Computed values

## tetragonal Mg4Ca8Ba (I4/mmm)
r²SCAN results
mean Bader charge on barium atoms: 0.95 e
mean Bader charge on calcium atoms: 0.90 e
mean Bader charge on magnesium atoms: -2.01 e

## monoclinic Pt8Fe2V (C2/m)
r²SCAN results
magnetic polarization J: 0.48 T
spin polarization at E_F: -22 %

## Tl2InMoF6 (Pmmn)
r²SCAN+U results
energy above hull (E_hull): 51 meV atom⁻¹
mass per unit volume: 5.95 g/cm^3
DFT+SOC formation energy: -2.222 eV/atom

## orthorhombic Zn3Ba2Ge (Fmmm)
r²SCAN results
mean Bader charge on barium atoms: 1.20 e
mean Bader charge on zinc atoms: -0.41 e
mean Bader charge on germanium atoms: -1.16 e